First-principles data

orthorhombic SnHgAg2Se4 (Pmn21), uniaxially strained by +2% along [001] by r2SCAN → maximum distance from Hg to its first-shell neighbors 2.733 Å, strain averaged over the two transverse directions -0.719 %
triclinic HgZn2Te3 (P1) by r2SCAN → maximum distance from Hg to its first-shell neighbors 3.151 Å